{"compound": "Li4CrFe3O8", "space_group": "#10", "system": "under biaxial strain of -2.4% in the (001) plane, other dimensions fixed", "method": "CHGNet 0.3.0 (machine-learned potential)", "E_strain [meV atom⁻¹]": 9.239, "mean in-plane stress (negative in compression) [GPa]": -6.550}
{"compound": "Au5Ni4", "space_group": "C2/m", "method": "EAM (force field)", "remark": "without LO-TO splitting", "highest phonon wavenumber at q = 0 (without LO–TO splitting) [1/cm]": 176}
{"compound": "NbO", "space_group": "Pm-3m", "system": "+1.5% uniaxial strain along [111]", "method": "PBEsol", "D(E) averaged from about 0.2 eV below to about 0.2 eV above EF [states/eV per atom]": 0.384, "E_strain [meV atom⁻¹]": 2.455, "applied uniaxial stress (σ > 0 for tension) [GPa]": 4.415}
{"compound": "CaLa2GeO6", "space_group": "R-3", "method": "MACE-MPA-0 (machine-learned potential)", "single-crystal elastic constant C44 [GPa]": 38.24, "VRH Poisson's ratio": 0.315, "longitudinal acoustic velocity (polycrystalline average) [km s⁻¹]": 5.429, "transverse elastic wave velocity in the polycrystal [km s⁻¹]": 2.820, "θD^el [K]": 394.8}
{"compound": "NbW8", "space_group": "#139", "method": "PET-OMat-S (machine-learned potential)", "ΔHf [eV per atom]": -0.03}
{"compound": "GeSe2", "space_group": "I-42d", "system": "+2.4% biaxial strain in the (001) plane, other dimensions held", "method": "TASK", "hole effective mass (harmonic mean over directions) [m_0]": 0.709}
{"compound": "MgTi3Ru4", "space_group": "#166", "method": "HSE06", "volume [A^3/atom]": 14.2}
{"compound": "SnGe2SeTe2", "space_group": "#139", "method": "PET-OMat-S (machine-learned potential)", "lowest zone-center optical phonon frequency (negative if imaginary) [1/cm]": -88.49}